Calculated properties

Q: What does HSE06 give for Ta2NbWS8 [P3m1]?
A: The density of states N(E) averaged over approximately E_F ± 0.4 eV is 0.439 states/eV per atom.

Q: What does HSE06 give for a neutral Cu-on-Zr antisite in ZrTiMoCu [F-43m] (32-atom cell)?
A: The density of states N(E) averaged over approximately E_F ± 0.4 eV is 0.559 states/eV per atom.